First-principles data

With rMS-RPBEl, we obtain for monoclinic RuZr5N5 [C2/m, monoclinic] a density of states within about 0.4 eV of the Fermi level of 0.526 states/eV per atom.

Calculations on monoclinic Pt2CuAl [P2/m, monoclinic] ([001] axis strained uniaxially by -1%) with EAM (force field) (remark: doubtful: it relaxed to a cell whose proportions differ from the given one's by over 8%) yield a volume of 14.0 Å³ per atom.

Calculations on SrBiFeTiO6 [R3] with DFT (r2SCAN) (remark: not the ground state) yield a net moment of 0.50 μB per atom.

Calculations on tetragonal Au4Cu3 [I4/mmm, tetragonal] with optB88-vdW yield a density of states within about 0.2 eV of the Fermi level of 0.295 states/eV per atom.

Calculations on Co3CuTi2 [P3m1] (at 4.5 GPa) with PET-OMat-S (machine-learned potential) yield a volume of 12.4 Å³ per atom.

With TASK, we obtain for rhombohedral PbCd3S2Se2 [R3m, rhombohedral] a hole mass (harmonic mean over directions) of 0.794 m_e.

Calculations on cubic Na2ScRuO6 [Fm-3m, cubic] with PBEsol+DMFT yield a largest lasting moment of a d shell in the paramagnet of 0.302 μB, a largest instantaneous moment of a d shell of 1.725 μB and a mass enhancement of the quasiparticles of 1.179.

Calculations on orthorhombic MoCo [Pnma, orthorhombic] with optB88-vdW (remark: doubtful: it includes the strain energy of another functional's geometry) yield an energy of formation of 0.06 eV per atom.